First-principles data

r2SCAN+SOC run on RbH2SeI in Pmma, substitutional potassium impurity at the rubidium site, 1 out of 8 (remark: doubtful: it includes the strain energy of another functional's geometry) finished: substitution energy = 0.09 eV
GAM run on Sr3Pt4Al4 in I-42m, neutral Pt_i, 33-atom simulation cell, with respect to the elemental phases (remark: doubtful: it includes the strain energy of another functional's geometry) finished: formation energy = 0.99 eV
PBEsol+DMFT run on Sr2VN3 in C2/c, (001) slab, film 6.1 angstroms in thickness finished: maximum dynamically screened moment of a d shell in the paramagnetic state = 0.052 μ_B, largest unscreened (instantaneous) d-shell local moment = 1.606 μ_B
HSE06 run on FeIr3Zn2 in Cmmm, (010) slab, film 6.3 angstroms in thickness finished: density of states within about 0.2 eV of the Fermi energy = 0.345 states/eV per atom, spin polarization near EF = 6.87 %, maximum local spin moment = 3.689 μ_B
r2SCAN+SOC run on YScInAl in P4mm, neutral Sc-on-Y antisite, 32-atom cell finished: density of states within about 0.4 eV of the Fermi energy = 0.577 states/eV per atom
r²SCAN run on InGa2B2P5 in R3m, As_P (site 5 of 5), substituted fraction x = 1/15 finished: calculated energy gap between occupied and unoccupied states = 0.161 eV
HSE06 run on Ca2RhNi3Sb4 in C222, Pd_Ni (4-fold site), substituted fraction x = 1/9 finished: density of states within about 0.4 eV of the Fermi energy = 0.416 states/eV per atom
rev-vdW-DF2 run on ordered TiBr1.5Cl0.5I in Pm finished: cell volume per atom = 29.9 Å³/atom